Calculated properties

Crystal; Space group; System; Functional; Result
Ra₃Te₂O₉; P6₃/mmc, No. 194; -; r2SCAN; "crystal density 7.84 g/cm3; ΔE vs. competing phases -37 meV per atom; crystal binding energy relative to isolated atoms 4.56 eV atom⁻¹"
AlMnPt₂; I4/mmm, No. 139; -; r2SCAN; formation energy from the elements -0.88 eV atom⁻¹
Be₄CdTe₅; I4̄, No. 82; -; HSE06+D3; formation energy from the elements -0.43 eV atom⁻¹
AlCr₄; I4/mmm, No. 139; -; r2SCAN; "maximum local moment m_max 2.55 μ_B; Js 0.00 T; absolute spin polarisation at the Fermi level 0.00 %"
Hf₃CeO₈; P1̄, No. 2; -; HSE06; calculated electronic band gap 3.93 eV
Nb₄Pb₃O₁₃; R3m, No. 160; -; r2SCAN; formation energy from the elements -2.48 eV atom⁻¹
Ni2Se; Cmcm; (010) surface; r2SCAN; γ_surf 0.07 J m-2
Lu7Ru2S2; Imm2; (001) surface; r2SCAN; γ_surf 0.99 J m-2
BiAuS2; P21/m; -; r²SCAN+rVV10; volume per atom 28.2 Å3/atom
CrB-type YSi(111) surface; -; -; r2SCAN; work function φ 3.61 eV
Y2GaSn; P21/m; (111) surface; PBEsol; γ_surf 1.09 J m-2
Os₅Fe₁₁(112) surface; P4/mmm, No. 123; -; r2SCAN; γ_surf 3.01 J m-2